Simulation summary

compound & symmetry & case & theory & remark & magnetic moment per atom [μB/atom] \\
\hline
FeMoO4Cl & P4/nmm, no. 129 & 2D sheet, 2 monolayers & DFT-HSE06 & not the ground state & 0.71 \\
Fe3Ir8 & C2/m, no. 12 & - & HISS & - & 1.00 \\
Co3Zn & P4/mmm & - & SOGGA & - & 1.08 \\
copper molybdate & Cmcm, no. 63 & (110) facet, slab thickness = 9.6 Å & DFT-HSE06 & - & 0.33 \\